We ran GGA-PBEsol on Al$_4$GaN$_5$ (R3m) (+1.6% biaxial strain parallel to (0001), zero out-of-plane strain) and found that its electron effective mass is 0.38 electron masses.